Calculated properties

* SrNiGa (space group C2/m): r²SCAN size of the Ni NMR quadrupolar coupling CQ 3.32 MHz, highest pure quadrupole resonance frequency of nickel 1.68 MHz, Vzz(Ga) 4.24 ×10²¹ V/m², EFG asymmetry (Ga) 0.24, size of the Ga NMR quadrupolar coupling CQ 17.6 MHz, highest pure quadrupole resonance frequency of gallium 8.86 MHz
* Ta₃MoS₈ (space group Cm): r2SCAN+rVV10 PDOS(EF) of tantalum 5d orbitals per eV per atom of Ta 0.43, PDOS(EF) of molybdenum 4d orbitals per eV per atom of Mo 0.75, PDOS(EF) of sulfur 3p orbitals per eV per atom of S 0.074
* Pd₂Pt₄In₂B (space group I4/mmm): r²SCAN distance between the nearest platinum and boron atoms 2.08 Å, distance between the nearest palladium and boron atoms 2.14 Å, distance between the nearest palladium and indium atoms 2.87 Å
* CsCaMnCl₅ (space group C2/c): r2SCAN+U+rVV10 energy above the convex hull 73 meV per atom, density 2.66 g cm⁻³